{"formula": "gas-phase ion-pair formation e⁻ + Se(vinyl)Cl → SeCl⁻ + C2H3⁺ + e⁻", "xc": "CCSD(T)//ωB97X-D3(BJ)", "remark": "not checked against measurements", "thermochemical threshold energy at 0 K [eV]": 9.22}
{"formula": "the gas-phase dissociative ionization e⁻ + acnac → CH3C(O)CHC(CH3)N⁺ (rearranged) + CH3 + 2 e⁻", "case": "parent molecule: the neutral radical of the 4-methylamino-3-penten-2-onato ligand", "xc": "r²SCAN-D4//ωB97X-D3(BJ)", "remark": "not checked against measurements", "thermochemical threshold energy at 0 K [eV]": 8.57}
{"formula": "gas-phase dissociative electron attachment e⁻ + MoCp2H → MoCp2⁻ + H", "xc": "B2GP-PLYP-D3(BJ)//ωB97X-D3(BJ)", "remark": "not checked against measurements", "thermochemical threshold energy at 0 K [eV]": 1.96}
{"formula": "gas-phase dissociative ionization e⁻ + InPhCl2 → InPhCl + Cl⁺ + 2 e⁻", "xc": "r²SCAN-D4//ωB97X-D3(BJ)", "remark": "not checked against measurements", "thermochemical threshold energy at 0 K [eV]": 16.92}
{"formula": "dissociative electron attachment to gas-phase RuO2I yielding O⁻ and RuOI", "xc": "ωB97M-V//ωB97X-D3(BJ)", "remark": "not checked against measurements; unsure, as CCSD(T) disagrees; a ground state's spin is unsure", "thermochemical threshold energy at 0 K [eV]": 3.18}
{"formula": "the gas-phase dissociative ionization e⁻ + Hf(MeCp)(NMe2)2 → Hf(NMe2)2⁺ + MeCp + 2 e⁻", "xc": "PBE0-D3(BJ)//ωB97X-D3(BJ)", "remark": "not checked against measurements", "thermochemical threshold energy at 0 K [eV]": 9.79}
{"formula": "the gas-phase dissociative ionization e⁻ + MoMeF4 → MoF4⁺ + CH3 + 2 e⁻", "xc": "PBE0-D3(BJ)//ωB97X-D3(BJ)", "remark": "not checked against measurements", "thermochemical threshold energy at 0 K [eV]": 11.30}
{"formula": "gas-phase dissociative ionization e⁻ + Si(OEt)3 → Si(OEt)2⁺ + OEt + 2 e⁻", "xc": "r²SCAN-D4//ωB97X-D3(BJ)", "remark": "not checked against measurements; a structure keeps a stray imaginary mode", "thermochemical threshold energy at 0 K [eV]": 10.88}
{"formula": "F⁻ formation from gaseous GaF2Cl by electron-induced ion-pair dissociation, leaving GaFCl⁺", "xc": "PBE0-D3(BJ)//ωB97X-D3(BJ)", "remark": "not checked against measurements", "thermochemical threshold energy at 0 K [eV]": 10.43}
{"formula": "dissociative ionization channel e⁻ + In(OSiH3) → SiH3O⁺ + In + 2e⁻ (gas phase, rearranged cation)", "xc": "PBE0-D3(BJ)//ωB97X-D3(BJ)", "remark": "not checked against measurements", "thermochemical threshold energy at 0 K [eV]": 10.54}
{"formula": "the gas-phase dissociative ionization e⁻ + NbH5 → NbH4⁺ (rearranged) + H + 2 e⁻", "xc": "r²SCAN-D4//ωB97X-D3(BJ)", "remark": "not checked against measurements", "thermochemical threshold energy at 0 K [eV]": 10.16}
{"formula": "reaction W(NH3)(g) + e⁻ → W⁺(g) + NH3(g) + 2e⁻", "xc": "r²SCAN-D4//ωB97X-D3(BJ)", "remark": "not checked against measurements", "thermochemical threshold energy at 0 K [eV]": 8.54}